Calculated properties

formula & case & functional & remark & ΔE_diss(0 K) [eV] \\
\hline
Cr(CO)3(OH2) + CO dissociation channel of the isolated Cr(CO)4(OH2) molecule & - & ωB97M-V//ωB97X-D3(BJ) & not checked against measurements & 1.39 \\
La(OAc)2 + OAc dissociation channel of the isolated La(OAc)3 molecule & - & PBE0-D3(BJ)//ωB97X-D3(BJ) & not checked against measurements & 5.72 \\
gas-phase dissociation Zr(NMe2)2 → Zr(NMe2) + NMe2 & - & CCSD(T)//ωB97X-D3(BJ) & not checked against measurements; a ground state's spin is unsure & 3.84 \\
gas-phase dissociation AlCl2(iPr-amd) → AlCl2 + iPr-amd & iPr-amd: N,N'-diisopropylacetamidinato & r2SCAN-D4//ωB97X-D3(BJ) & not checked against measurements & 5.18 \\
the gas-phase dissociation RuH(hfac)(CO)2 → RuH(hfac)(CO) + CO & hfac: hexafluoroacetylacetonato & PBE0-D3(BJ)//ωB97X-D3(BJ) & not checked against measurements & 2.48 \\
the gas-phase dissociation Hf(NMe2)3(O2CH) → Hf(NMe2)3 + O2CH & - & ωB97M-V//ωB97X-D3(BJ) & not checked against measurements & 6.05 \\
the gas-phase dissociation AuCl(PMe3) → AuCl + PMe3 & - & CCSD(T)//ωB97X-D3(BJ) & not checked against measurements & 3.13 \\
gas-phase dissociation Mg(NH2)(OtBu) → Mg(OtBu) + NH2 & - & CCSD(T)//ωB97X-D3(BJ) & not checked against measurements & 3.58 \\